DFT results

α-cristobalite SiO2(101) with 4.9 Si-H per nm², reaction Si-H* + MoCl5 → Si-MoCl4* + HCl, 1.63 nm² cell, gas at 10 Pa | transition-state theory on optB88-vdW//r²SCAN+rVV10 (remark: r2SCAN+rVV10 missed its lab check on sticking probabilities; with estimated vibrations) | log10 of net reaction events per site per second at 150 °C, disregarding competing reactions -10.9 | log10 of net reaction events per site per second at 250 °C, disregarding competing reactions -9.0 | log10 of net reaction events per site per second at 350 °C, disregarding competing reactions -7.7 | log10 of net reaction events per site per second at 450 °C, disregarding competing reactions -6.7